Simulation summary

Crystal & Space group & Case & Functional & Remark & Result \\
\hline
CoNi$_{3}$Cu$_{2}$Sn$_{2}$ & Fmmm, No. 69 & at 6 GPa & HISS & - & cell volume per atom 12.3 A^3/atom \\
Mg$_{2}$Hg$_{3}$Se$_{3}$Te$_{2}$ & R3m, No. 160 & +3% biaxial strain in the (0001) plane, other dimensions held & PBEsol & - & strain energy per atom 16.38 meV atom⁻¹; mean in-plane normal stress in the tension-positive convention 2.716 GPa \\
Cd$_{3}$HgSTe$_{3}$ & P3m1, No. 156 & -1.5% uniaxial strain along [11-20], other dimensions held & PBEsol & without LO-TO splitting & highest optical phonon frequency at Γ 268 cm^-1 \\
TaAuAl & P6$_{3}$/mmc, No. 194 & - & PBEsol & without LO-TO splitting & highest optical phonon frequency at Γ 332 cm^-1 \\